compound; system; theory; remark; log10 rate constant (cm3 molecule-1 s-1, 100 °C, high-P limit); log10 rate constant (cm3 molecule-1 s-1, 200 °C, high-P limit); log10 rate constant (cm3 molecule-1 s-1, 300 °C, high-P limit); log10 rate constant (cm3 molecule-1 s-1, 400 °C, high-P limit)
gas-phase reaction MoOF4 + HOSiH2OSiH2OH → MoO(OSiH2OSiH2OH)F3 + HF; "path: proton relay through the neighboring OH; second reactant: a molecular model of a pair of neighbouring silanols; surface modeled: silica"; transition-state theory with Eckart tunneling on ωB97M-V//ωB97X-D3(BJ); "not checked against measurements; the direct proton transfer may be lower; overstated, as the saddle lies below the reactants"; -16.2; -16.3; -16.3; -16.3
gas-phase silylation reaction AlF3 + Si2H6 → Al(SiH3)F2 + SiH3F; -; transition-state theory with Eckart tunneling on CCSD(T)//ωB97X-D3(BJ); not checked against measurements; -26.3; -23.7; -21.9; -20.6
gas-phase oxidative addition Pt(CH3)2(cod) + SiH4 → PtH(SiH3)(CH3)2(cod); cod: 1,5-cyclooctadiene; transition-state theory with Eckart tunneling on ωB97M-V//ωB97X-D3(BJ); "this method missed its lab check on rates; may be far slower at low pressure"; -22.9; -21.0; -19.7; -18.8
ligand-exchange pathway from MoO2Cl2 + Si2H6 to MoH(O)2Cl + SiH3SiH2Cl in the gas phase; -; transition-state theory with Eckart tunneling on CCSD(T)//ωB97X-D3(BJ); "not checked against measurements; its basis overbinds saddles with such heavy atoms, so the barrier is probably too low"; -29.7; -26.4; -24.3; -22.8